crystal  symmetry  case  functional  remark  E_f,eff (low T, stoichiometric composition) [eV]
Os2Al3  I4/mmm  Al vacancy, the 4e Al site  RPBE + dilute-defect thermodynamics  not checked against measurements  2.19
Al2Pt  Fm-3m  antisite platinum on the aluminum sublattice (Pt_Al)  r2SCAN + dilute-defect thermodynamics  not checked against measurements  2.59
Al3Ni  Pnma  nickel interstitial (Ni_i)  r2SCAN + dilute-defect thermodynamics  not checked against measurements  1.20
AlAu  P2_1/m  aluminum-site vacancy (V_Al), the 2e Al site whose nearest neighbor is Au at 2.59 Å, cell with β = 92°  PBEsol + dilute-defect thermodynamics  not checked against measurements  0.88
Pt2Al3  P-3m1  Al on Pt's site  PBEsol + dilute-defect thermodynamics  not checked against measurements  1.69
Si3Ti5  P6_3/mcm  silicon interstitial (Si_i)  r2SCAN + dilute-defect thermodynamics  not checked against measurements  1.61
Hf2Si  I4/mcm  silicon-site vacancy (V_Si)  r2SCAN + dilute-defect thermodynamics  not checked against measurements  2.70
Ru2Al3  I4/mmm  interstitial Ru  RPBE + dilute-defect thermodynamics  not checked against measurements  5.65